First-principles data

When the ligand transfer F* + AlCl(CH3)2 → Cl* + AlF(CH3)2, which hands Cl to a top Al atom (originally bonded to 2 O and 2 F) on amorphous Al2O3 with 7.2 F per nm² (1.11 nm² cell) is calculated with r²SCAN+rVV10 (remark: one patch of a glass that a learned potential made; the surface is metastable, as it has a lower form), the new Cl–Al bond length in the product is 2.08 angstrom.